According to DFT (PBEsol), a 2D sheet of ZrSe3 has a theoretical Eg of 0.2 eV.
According to Stillinger-Weber (force field), HgCd2S2Se in P3m1, #156 (biaxially strained by +1.6% in the (0001) plane) has an atomic volume of 26 Å3/atom.
According to DFT (PBE), BaLaMn2O6 in P4/mmm (spins alternating (001) planes) has a density of states within about 0.2 eV of the Fermi energy of 0.103 states/eV per atom, a maximum local spin moment of 3.088 μ_B and an energy relative to the FM-initialized state of -3.09 meV per Mn atom.
According to hybrid DFT (HSE06), SnSi5 in P3m1, #156 has a theoretical Eg of 0.6 eV.